DFT results

unmodified platinum (111), ordered monolayer of the thiol C2H6S (R-SH → RS* + ½ H2, R = ethyl), 1-molecule cell, 3.75 molecules/nm² | optB88-vdW on rev-vdW-DF2 geometries (remark: not checked against measurements; noisy by about 0.05 eV) | bare-substrate work function: 5.98 eV
beta-Si$_3$N$_4$ (0001) (clean surface), C atom (in CF2; bonded to 2 F, and to N of the surface) of reacted CF4 (split into CF2 (on N) and 2 × F (on Si)), surface coverage 0.67 nm⁻² | r2SCAN ΔSCF on r2SCAN+rVV10 geometries (remark: not checked against measurements; the surface is metastable, as it has a lower form; other products may be lower) | C 1s CLS in the initial-state approximation, relative to C bonded to 4 F in an isolated CF$_4$ molecule: -2.88 eV
N on O's site with added F near the interface of amorphous HfO2 on amorphous In2O3, 0.6 Å into the amorphous In2O3 from interface 1 | HISS (remark: one site in one model; one charge is only metastable; the glass itself may hold the carrier; the defect moves or rebonds away from this site; includes a wider rearrangement of the stack; an unsure charge correction; its depth differs with its charge; the same calculation in HSE06 missed its lab check) | (+3/+2) charge transition level above the a-In$_2$O$_3$ VBM: 3.51 eV
α-quartz SiO$_2$ [P3$_2$21, no. 154], S atom occupying an O lattice site next to a Mg atom occupying a Si lattice site, charge -1, spin 1/2, about C1 symmetry, nucleus: O with 1 Si at 1.57 Å and 1 Mg at 1.89 Å, 2.67 Å from the atom with the most spin | PBEsol on HSE06 geometries | a$_{iso}$(¹⁷O): -43.6 MHz | ¹⁷O anisotropic HFCC A$_{aniso}$ (A∥ = A$_{iso}$ + 2A_aniso): -25.1 MHz | C$_Q$(¹⁷O): -2.23 MHz | N↑ − N↓ in the atom's Voronoi cell: 0.164 electrons
fluorinated (111) surface of cubic bixbyite Y$_2$O$_3$, 3.1 F atoms/nm², reaction Y* + 3 F* + 3 HI(g) → Y vacancy + YI3(g) + 3 HF(g) at a top Y atom (originally bonded to 3 O and 3 F), in-plane supercell area: 1.94 nm2 | RPBE//r2SCAN+rVV10 (remark: r2SCAN+rVV10 missed its lab check on which materials etch) | overall energy of reaction per atom etched: 6.58 eV
an extra Ga atom in amorphous LaAlO3, charge +1, mean over cells' lowest sites | r²SCAN (remark: this method missed its lab check; a learned potential made the glass) | distance between Ga and the closest atom: 1.93 Å
tetragonal SrTiO3 [I4/mcm], Re on Ti's site, charge +1, spin 1, about C1 symmetry, nucleus: O with 1 Ti at 1.91 Å, 1 Re at 2.00 Å and 2 Sr at 2.75 to 2.77 Å, 2.0 Å from the atom with the most spin | PBEsol on HSE06 geometries (remark: some of the distortion may be the host's own) | a$_{iso}$(¹⁷O): 2.28 MHz | ¹⁷O anisotropic HFCC A$_{aniso}$ (A∥ = A$_{iso}$ + 2A_aniso): 1.84 MHz | C$_Q$(¹⁷O): -2.41 MHz | N↑ − N↓ in the atom's Voronoi cell: 0.072 electrons
reaction Ru(chd)(CO)3* → Ru(chd)(CO)2* + CO* on Ru/Si-terminated CsCl-type RuSi(110), chd: 1,3-cyclohexadiene | optB88-vdW//rev-vdW-DF2 (remark: this method puts whole depositions too far uphill) | ΔE$_{rxn}$ (species adsorbed separately): -1.12 eV